Simulation summary

ordered Ga1.5Al0.5NP (Cmm2, no. 35) by PET-OMat-S (machine-learned potential) -> E_form -0.38 eV/atom
Al2SnSi3O11 (P1) by r2SCAN+rVV10 -> E_form -2.81 eV/atom